| formula | symmetry | functional | result |
|---|---|---|---|
| Hf2MnPd9 | #123 | DFT (r2SCAN) | magnitude of ms(Mn) with SOC 4.26 μB; net spin moment μS from a spin-orbit calculation 4.48 μB per formula unit |
| Cs2CrPu3O12 | C2/m | r2SCAN+U | magnitude of ms(Cr) with SOC 2.26 μB; magnitude of ms(O) with SOC 0.11 μB; net spin moment μS from a spin-orbit calculation 7.81 μB per formula unit |